Compound	Case	Method	Remark	Result
wurtzite AlN with Zn on 8.33% of the cation sites and Zr on 8.33% of the cation sites	(0001) film at +1% biaxial strain, one quasi-random Al40Zn4Zr4N48 cell, lowest unconstrained path found for polarization reversal in 48 formula units	HSE06 on r2SCAN+rVV10 geometries	-	calculated band gap (at the transition state) 2.9 eV
Si+Ce co-substituted HfO2 with the tetragonal P42/nmc structure (cation-site fractions: 3.12% Si, 3.12% Ce)	stress-free, Hf30SiCeO64 SQS supercell, one configuration	r2SCAN+rVV10	not checked against measurements; the tetragonal cell is distorted, and is tetragonal only on average	pseudocubic lattice parameter, shortest axis 5.053 Å; pseudocubic lattice parameter b_pc, with a_pc ≤ b_pc ≤ c_pc 5.073 Å; pseudocubic long-axis length 5.200 Å